DFT results

When Zr substituting for Ti in L12 TiPt3 [Pm-3m] (12.5% Zr) is calculated with r2SCAN-L, the electronic density of states near the Fermi level (within about 0.4 eV) is 0.643 states/eV per atom.
When In3S4 [P-1] is calculated with LDA, the electronic density of states near the Fermi level (within about 0.4 eV) is 0.204 states/eV per atom.
When Ca2Rh2In7Sn [P1] (close pair) is calculated with HSE06, the electronic density of states near the Fermi level (within about 0.4 eV) is 0.198 states/eV per atom.
We ran HSE06 on cubic Ti2NbIn [Fm-3m, #225] and found that its electronic density of states near the Fermi level (within about 0.4 eV) is 0.714 states/eV per atom.
When neutral V_{Cu} in orthorhombic Pd6AuCu2Sn3 [Pmmm, #47] (periodic cell with 24 atoms) is calculated with HSE06, the electronic density of states near the Fermi level (within about 0.4 eV) is 0.303 states/eV per atom.
We ran r2SCAN+SOC on neutral C_{i} in tetragonal HfZr3NbN5 [I4mm, #107] (periodic cell with 50 atoms) (remark: doubtful: the cells may differ in a second way, such as a distortion that only some of them made, so their differences needn't come from the stated change) and found that its electronic density of states near the Fermi level (within about 0.4 eV) is 0.266 states/eV per atom.
We ran TM on neutral V_{N} in trigonal Mg2Zr4CN [P-3m1, #164] (periodic cell with 32 atoms) and found that its electronic density of states near the Fermi level (within about 0.4 eV) is 0.698 states/eV per atom.
We ran LDA on Sr3PtAlIn2Sn2 [Amm2] and found that its electronic density of states near the Fermi level (within about 0.4 eV) is 0.464 states/eV per atom.
When cubic MoPtNi4 [F-43m, #216] is calculated with rev-vdW-DF2, the electronic density of states near the Fermi level (within about 0.4 eV) is 1.014 states/eV per atom.
When neutral Ti_{Pt} in hexagonal Ti2PtNiAl2 [P-6m2, #187] (periodic cell with 36 atoms) is calculated with r2SCAN, the electronic density of states near the Fermi level (within about 0.4 eV) is 0.734 states/eV per atom.
We ran r2SCAN+D3(BJ)-ATM on MAX-phase Ti2GaN and found that its electronic density of states near the Fermi level (within about 0.4 eV) is 0.407 states/eV per atom.
When W_{Nb} (site 3 of 4) in trigonal Nb2CN [P3m1, #156] (25% W-doped) is calculated with WC, the electronic density of states near the Fermi level (within about 0.4 eV) is 0.393 states/eV per atom.
We ran LDA on rhombohedral Ti8AlS9 [R3m, #160] (well-separated dopants) and found that its electronic density of states near the Fermi level (within about 0.4 eV) is 0.412 states/eV per atom.
When tetragonal RhPtGa4 [P4/mmm, #123] is calculated with optB88-vdW, the electronic density of states near the Fermi level (within about 0.4 eV) is 0.451 states/eV per atom.
We ran r2SCAN+D3(BJ)-ATM on monoclinic ZrTi7C4 [Pm, #6] and found that its electronic density of states near the Fermi level (within about 0.4 eV) is 0.612 states/eV per atom.
When neutral Cd_{Ge} (next to 6 Cd and 3 Yb) in trigonal YbCdGe [P31m, #157] (periodic cell with 27 atoms) is calculated with OFR2, the electronic density of states near the Fermi level (within about 0.4 eV) is 0.231 states/eV per atom.
When Cd_{In} in hexagonal CoNi2InSb [P-6m2, #187] (substituted fraction x = 1/6) is calculated with HSE06, the electronic density of states near the Fermi level (within about 0.4 eV) is 0.456 states/eV per atom.
We ran r2SCAN on Al substituting for Sn (6-fold site) in Pt2AuSn4 [R-3m] (1 in 16) and found that its electronic density of states near the Fermi level (within about 0.4 eV) is 0.324 states/eV per atom.
We ran r2SCAN on neutral Nb_{i} in triclinic Y2Nb2C3 [P-1, #2] (periodic cell with 35 atoms) and found that its electronic density of states near the Fermi level (within about 0.4 eV) is 0.434 states/eV per atom.
When Pt substituting for Au in PdAu2In [P4/mmm] (1 in 16) is calculated with r2SCAN+SOC, the electronic density of states near the Fermi level (within about 0.4 eV) is 0.385 states/eV per atom.
We ran PBEsol on neutral V_{Ge} (site 3 of 6) in monoclinic SnGe3 [C2/m, #12] (periodic cell with 32 atoms) (remark: doubtful: it relaxed to a cell whose proportions differ from the given one's by over 8%) and found that its electronic density of states near the Fermi level (within about 0.4 eV) is 0.233 states/eV per atom.
When tetragonal ScTiGe [P4/nmm, #129] is calculated with WC, the electronic density of states near the Fermi level (within about 0.4 eV) is 0.895 states/eV per atom.
We ran HISS on Zn_{Mg} (site 1 of 3) in monoclinic Ca6Mg5Al [C2/m, #12] (substituted fraction x = 1/10) and found that its electronic density of states near the Fermi level (within about 0.4 eV) is 0.545 states/eV per atom.
We ran HSEsol on trigonal Zr7TaC4 [P3m1, #156] and found that its electronic density of states near the Fermi level (within about 0.4 eV) is 0.575 states/eV per atom and its formation energy referenced to the P-3m1 phases of Zr2C and Ta2C is 28.27 meV per atom.
We ran HSE06 on trigonal Ba2Sr7 [P-3m1, #164] and found that its electronic density of states near the Fermi level (within about 0.4 eV) is 1.281 states/eV per atom.
When Cl_{Se} (site 2 of 4) in trigonal TaPt3Se8 [P-3m1, #164] (substituted fraction x = 1/24) is calculated with HSE06+D3(BJ), the electronic density of states near the Fermi level (within about 0.4 eV) is 0.279 states/eV per atom.
When monoclinic PdAu [C2/m, #12] is calculated with HSEsol, the electronic density of states near the Fermi level (within about 0.4 eV) is 0.483 states/eV per atom.
We ran PBEsol on a neutral Ca vacancy in CaCu2Zn3 [P6/mmm] (36-atom cell) and found that its electronic density of states near the Fermi level (within about 0.4 eV) is 0.430 states/eV per atom.
We ran PBEsol on neutral V_{N} (next to 5 Mo and 1 Ti) in orthorhombic Ti5Mo3N4 [Pmm2, #25] (periodic cell with 24 atoms) and found that its electronic density of states near the Fermi level (within about 0.4 eV) is 0.715 states/eV per atom.
We ran PBEsol on a neutral Al-on-Zn antisite in PtZn2Al [P63/mmc] (32-atom cell) and found that its electronic density of states near the Fermi level (within about 0.4 eV) is 0.208 states/eV per atom.
We ran PBEsol on rhombohedral Y4TeSe2 [R-3m, #166] and found that its electronic density of states near the Fermi level (within about 0.4 eV) is 0.605 states/eV per atom, its Voigt–Reuss–Hill shear modulus is 33.74 GPa, its VRH-averaged elastic modulus E is 86.77 GPa, its stiffness matrix element C11 is 114.9 GPa, its stiffness matrix element C12 is 27.39 GPa and its stiffness matrix element C13 is 54.79 GPa.
When Ti_{V} in tetragonal VW2 [I4/mmm, #139] (substituted fraction x = 1/9) is calculated with LDA, the electronic density of states near the Fermi level (within about 0.4 eV) is 0.600 states/eV per atom.